r2SCAN+rVV10 on rescaled rev-vdW-DF2 geometries predicts that the N/W(110) adlayer (nitrogen coverage 10.5 nm⁻²) (remark: the same calculation in rev-vdW-DF2 missed its lab check on pure metals) has a mean adsorption energy per N atom (N taken from gaseous NH3 minus 3/2 H2, negative if exothermic) of -0.61 eV.